Simulation summary

compound, symmetry, system, functional, remark, result
rhombohedral VTe2H, No. 160, -, PET-OMat-S+D3(BJ) (machine-learned potential), -, shear modulus (Hill average) 35.05 GPa; Young's modulus (Hill average) 87.67 GPa; elastic constant C11 146.9 GPa; elastic constant C12 42.81 GPa; elastic constant C13 26.02 GPa; elastic constant C33 76.18 GPa
(010) orthorhombic InAlS2 surface, No. 46, film thickness 4.5 Å, LDA, -, computed band gap 1.83 eV
trigonal Pt2In3, No. 164, "substitutional scandium impurity at the platinum site, on 1 of 12 sublattice sites", r²SCAN, -, lattice constant a 4.619 Å; lattice constant c 5.589 Å; mean distance from the doped site to its 11 nearest neighbours 2.952 Å; change in volume per atom 2.317 %
orthorhombic Ta2V3Re6Si, No. 38, -, N12, -, density of states within about 0.4 eV of the Fermi level 0.493 states/eV per atom; energy of mixing from V5Re6Si and Ta5Re6Si in the Cmmm structure 37.98 meV/atom
trigonal Co3Si2, No. 164, "substitutional aluminum impurity at the silicon site, on 1 of 12 sublattice sites", PBEsol, -, substitution energy 1.09 eV
tetragonal Co2ZnSi, No. 123, -, HSE06, doubtful: it includes the strain energy of another functional's geometry, energy of formation -0.12 eV/atom
monoclinic MgZn3Sn2O8, No. 12, "neutral tin vacancy defect, simulation box of 28 atoms", r²SCAN, -, net spin moment of the cell 4 μB; largest spin moment on one atom 0.798 μB
triclinic Cr2TiNbN4, No. 1, "substitutional chlorine impurity at the nitrogen site (site 5 of 8), on 1 of 16 sublattice sites", PBEsol, doubtful, density of states within about 0.4 eV of the Fermi level 0.481 states/eV per atom; net spin moment of the cell 0.149 μB
Ba2SrCaTe4, P2/m, -, r²SCAN, -, mean distance from Ba to its 6 nearest neighbours 3.493 Å
SrMg6Al2, P4/mmm, "Ca substituting for Sr, 1 in 4", r²SCAN, -, lattice constant a 4.625 Å; lattice constant c 10.16 Å; mean distance from the doped site to its 16 nearest neighbours 3.611 Å; change in volume per atom -0.783 %
trigonal WTiMo2S8, No. 156, "neutral tungsten-on-molybdenum antisite defect (site 2 of 2), 36-atom supercell, referenced to the pure elements", MACE-MPA-0 (machine-learned potential), doubtful: it includes the strain energy of another functional's geometry, defect formation energy 0.15 eV
monoclinic CsCr5S8, No. 12, "substitutional chlorine impurity at the sulfur site (site 1 of 4), Cl doping level: 6.25%", PBEsol+DMFT, not the ground state, largest lasting moment of a d shell in the paramagnet 3.699 μB; largest instantaneous moment of a d shell 3.848 μB
monoclinic Al5P3As2, No. 8, -, r²SCAN, -, computed widest gap near the Fermi level 1.804 eV; computed gap between filled and empty levels 1.804 eV
LuCuO3, Pnma, "(100) surface, 12.2 Å film", r²SCAN+D3(BJ)-ATM, -, electron affinity 5.79 eV
TiMoSTe3, P3m1, "neutral S-on-Mo antisite, 54-atom cell", rVV10, -, computed gap between filled and empty levels 0.000 eV
BaNi2Ge, R-3m, -, PBEsol, -, volume 19.9 Å³/atom